First-principles data

We ran r2SCAN+rVV10 on a polar o-phase (Pca21) Hf0.5Zr0.5O2 (001) film with 6 layers of metal ions and vacuum on both sides (polar axis c, Hf and Zr in alternate planes, with 1 × (O replaced by N on the positive face and O replaced by F on the negative face) per 26 Å² cell) (remark: not checked against measurements) and found that its mean bond length in cation layer 1 (counted from the polarization's positive face) is 2.068 Å, its mean bond length in cation layer 2 (counted from the polarization's positive face) is 2.135 Å, its mean bond length in cation layer 3 (counted from the polarization's positive face) is 2.141 Å, its mean bond length in cation layer 4 (counted from the polarization's positive face) is 2.141 Å, its mean bond length in cation layer 5 (counted from the polarization's positive face) is 2.141 Å and its mean bond length in cation layer 6 (counted from the polarization's positive face) is 2.095 Å. We ran r2SCAN+rVV10 on a vacuum-separated HfO2 (100) slab containing 5 cation planes and constructed from the nonpolar orthorhombic structure (space group Pbcn) (indexing cell: 4.9 × 5.7 × 5.2 Å, adsorbates: none) (remark: not checked against measurements) and found that its mean bond length in cation layer 1 (counted from the surface, mean of both faces) is 2.010 Å, its mean bond length in cation layer 2 (counted from the surface, mean of both faces) is 2.081 Å and its mean bond length in cation layer 3 (counted from the surface, mean of both faces) is 2.081 Å. When a free-standing (-101) film of 8 cation layers cut from monoclinic (P21/c) ZrO2 (with 1 × (O replaced by 2 F) on each face per 35 Å² cell) is calculated with r2SCAN+rVV10 (remark: not checked against measurements), the mean bond length in cation layer 1 (counted from the surface, mean of both faces) is 2.080 Å, the mean bond length in cation layer 2 (counted from the surface, mean of both faces) is 2.144 Å, the mean bond length in cation layer 3 (counted from the surface, mean of both faces) is 2.144 Å and the mean bond length in cation layer 4 (counted from the surface, mean of both faces) is 2.143 Å.